{"formula": "K2NaIrH6", "sg": "Fm-3m", "xc": "r²SCAN+D3(BJ)", "one-third of the trace of the high-frequency dielectric tensor": 3.242, "directionally averaged long-wavelength refractive index": 1.801, "birefringence (n_e − n_o)": 0.000}
{"formula": "ordered MgTe0.25Se0.75", "sg": "#221", "xc": "r²SCAN", "one-third of the trace of the high-frequency dielectric tensor": 6.188, "directionally averaged long-wavelength refractive index": 2.488, "birefringence (n_e − n_o)": 0.000}
{"formula": "BaSr3O3", "sg": "#160", "xc": "GGA-PBEsol", "remark": "doubtful", "one-third of the trace of the high-frequency dielectric tensor": 15.11, "directionally averaged long-wavelength refractive index": 3.886}
{"formula": "BaB2ZrS3O3", "sg": "#1", "xc": "r²SCAN+D3(BJ)", "one-third of the trace of the high-frequency dielectric tensor": 4.546, "directionally averaged long-wavelength refractive index": 2.132}
{"formula": "Na2LiAg3C6", "sg": "#155", "xc": "GGA-PBEsol", "one-third of the trace of the high-frequency dielectric tensor": 3.846, "directionally averaged long-wavelength refractive index": 1.961}
{"formula": "KTlCu4Nb2S8", "sg": "Pm", "case": "+2% biaxial strain in the (100) plane", "xc": "GGA-PBEsol", "one-third of the trace of the high-frequency dielectric tensor": 6.184, "directionally averaged long-wavelength refractive index": 2.487}
{"formula": "Ca2InSbO6", "sg": "C2/m", "case": "-0.8% biaxial strain in the (100) plane", "xc": "r²SCAN+D3(BJ)-ATM", "one-third of the trace of the high-frequency dielectric tensor": 3.850, "directionally averaged long-wavelength refractive index": 1.962}
{"formula": "Ca3HfZr2N6", "sg": "#12", "xc": "GGA-PBEsol", "remark": "doubtful", "one-third of the trace of the high-frequency dielectric tensor": 10.51, "directionally averaged long-wavelength refractive index": 3.242}
{"formula": "Ca3PbO5", "sg": "#215", "xc": "r²SCAN", "remark": "doubtful", "one-third of the trace of the high-frequency dielectric tensor": 5.533, "directionally averaged long-wavelength refractive index": 2.352}
{"formula": "K3SbS2Se2", "sg": "Fmm2", "xc": "GGA-PBEsol", "one-third of the trace of the high-frequency dielectric tensor": 4.476, "directionally averaged long-wavelength refractive index": 2.115}
{"formula": "CuPS3", "sg": "#136", "case": "pressure: 6 GPa", "xc": "GGA-PBEsol", "remark": "doubtful", "one-third of the trace of the high-frequency dielectric tensor": 9.367, "directionally averaged long-wavelength refractive index": 3.061}
{"formula": "LaBiO2Se", "sg": "#107", "case": "with the lattice vectors of LaBiO2Te", "xc": "GGA-PBEsol", "remark": "doubtful: two programs disagree under PBEsol", "one-third of the trace of the high-frequency dielectric tensor": 9.074, "directionally averaged long-wavelength refractive index": 3.012}
{"formula": "ordered Mg0.5Cd0.25Zn0.25S", "sg": "#121", "xc": "GGA-PBEsol", "one-third of the trace of the high-frequency dielectric tensor": 5.077, "directionally averaged long-wavelength refractive index": 2.253, "birefringence (n_e − n_o)": -0.038}
{"formula": "InGaAlAs3", "sg": "#9", "case": "with the lattice vectors of InGaAlP3", "xc": "GGA-PBEsol", "remark": "doubtful", "one-third of the trace of the high-frequency dielectric tensor": 11.15, "directionally averaged long-wavelength refractive index": 3.339}
{"formula": "ordered Sc0.4In0.6N", "sg": "#44", "xc": "GGA-PBEsol", "remark": "doubtful", "one-third of the trace of the high-frequency dielectric tensor": 7.339, "κ_l,avg (300 K) [W/(m K)]": 34.32, "isotopically pure lattice thermal conductivity κ_pure at 300 K, averaged over x, y and z [W/(m K)]": 34.45, "directionally averaged long-wavelength refractive index": 2.709}
{"formula": "HfTi2Pt4As4", "sg": "I-42m", "xc": "GGA-PBEsol", "remark": "doubtful", "one-third of the trace of the high-frequency dielectric tensor": 20.77, "κ_l,avg (300 K) [W/(m K)]": 8.842, "κ_L perpendicular to c at 300 K [W/(m K)]": 9.051, "κ_L along the c axis at 300 K [W/(m K)]": 8.424, "isotopically pure lattice thermal conductivity κ_pure at 300 K, averaged over x, y and z [W/(m K)]": 8.891, "directionally averaged long-wavelength refractive index": 4.557}
{"formula": "Mg3Zn3Se5Te", "sg": "#156", "xc": "GGA-PBEsol", "remark": "doubtful", "one-third of the trace of the high-frequency dielectric tensor": 6.247, "directionally averaged long-wavelength refractive index": 2.499}
{"formula": "Na2YScSeS3", "sg": "#6", "xc": "r²SCAN+D3(BJ)", "one-third of the trace of the high-frequency dielectric tensor": 5.293, "directionally averaged long-wavelength refractive index": 2.301}
{"formula": "TeO3", "sg": "#167", "case": "biaxially strained by +1.6% in the (10-10) plane, cell otherwise fixed", "xc": "GGA-PBEsol", "remark": "doubtful", "one-third of the trace of the high-frequency dielectric tensor": 5.527, "directionally averaged long-wavelength refractive index": 2.351}
{"formula": "MgCdS2", "sg": "Pm", "xc": "GGA-PBEsol", "one-third of the trace of the high-frequency dielectric tensor": 4.775, "directionally averaged long-wavelength refractive index": 2.185}
{"formula": "Zn2GeSe4", "sg": "#121", "xc": "r²SCAN", "one-third of the trace of the high-frequency dielectric tensor": 6.699, "directionally averaged long-wavelength refractive index": 2.588}
{"formula": "Sr2As2O2TeSe2", "sg": "#12", "xc": "r²SCAN+D3(BJ)", "remark": "doubtful", "one-third of the trace of the high-frequency dielectric tensor": 12.59, "directionally averaged long-wavelength refractive index": 3.548}
{"formula": "KSbSe2", "sg": "#15", "xc": "GGA-PBEsol", "remark": "doubtful", "one-third of the trace of the high-frequency dielectric tensor": 7.112, "directionally averaged long-wavelength refractive index": 2.667}
{"formula": "ordered Ga0.8Al0.2As", "sg": "#82", "xc": "GGA-PBEsol", "remark": "doubtful", "one-third of the trace of the high-frequency dielectric tensor": 12.85, "directionally averaged long-wavelength refractive index": 3.584}
{"formula": "RbKZnO2", "sg": "#107", "xc": "r²SCAN", "one-third of the trace of the high-frequency dielectric tensor": 2.766, "directionally averaged long-wavelength refractive index": 1.663, "birefringence (n_e − n_o)": 0.111}
{"formula": "two-layer pseudowollastonite (CaSiO3)", "sg": "#15", "observed": "refractive index 1.615 (α, pseudowollastonite)", "xc": "r²SCAN+D4", "one-third of the trace of the high-frequency dielectric tensor": 2.717, "directionally averaged long-wavelength refractive index": 1.648}
{"formula": "Sc4S4TeSe", "sg": "Imm2", "xc": "r²SCAN+D3(BJ)", "one-third of the trace of the high-frequency dielectric tensor": 4.846, "directionally averaged long-wavelength refractive index": 2.201}
{"formula": "NaAg2TiF7", "sg": "#8", "xc": "GGA-PBEsol", "one-third of the trace of the high-frequency dielectric tensor": 3.268, "directionally averaged long-wavelength refractive index": 1.808}
{"formula": "Sr2Cu2SSeF2", "sg": "#99", "xc": "EV93", "one-third of the trace of the high-frequency dielectric tensor": 5.272, "directionally averaged long-wavelength refractive index": 2.296}
{"formula": "Cd2PbS2Te", "sg": "#119", "xc": "AK13", "one-third of the trace of the high-frequency dielectric tensor": 5.469, "directionally averaged long-wavelength refractive index": 2.339}
{"formula": "RbVOBr4", "sg": "C2", "xc": "GGA-PBEsol", "remark": "doubtful", "one-third of the trace of the high-frequency dielectric tensor": 4.842, "directionally averaged long-wavelength refractive index": 2.200}
{"formula": "ordered KCl0.2I0.8", "sg": "#71", "xc": "GGA-PBEsol", "one-third of the trace of the high-frequency dielectric tensor": 2.859, "directionally averaged long-wavelength refractive index": 1.691}